the reaction RuCp2* → Ru(Cp)* + (Cp)* on Ru(10-15) was studied in optB88-vdW//rev-vdW-DF2 (remark: this method puts whole depositions too far uphill), where its reaction energy (each species adsorbed separately) equals -1.76 eV.
Within RPBE//rev-vdW-DF2, the reaction MoO(N(CH3)2)* → MoO* + N(CH3)2* on Mo(111) (remark: this method puts whole depositions too far uphill) is found to have a reaction energy (each species adsorbed separately) of 0.34 eV.
The reaction O-H* + Ru(cymene)(chd) → O-Ru(cymene)(chd·H)* (Ru(cymene)(chd) = (1,3-cyclohexadiene)(p-cymene)ruthenium) on methylated amorphous SiO2 (a model of SiOCH), with 2.8 Si-CH3 and 1.4 OH per nm² (1.45 nm² cell) was studied in HSE06-D3(BJ)//r2SCAN+rVV10 (remark: not checked against measurements; one patch of a glass that a learned potential made; the slab may have a lower form), where its reaction energy (from the separated reactants to the adsorbed products) equals -0.65 eV.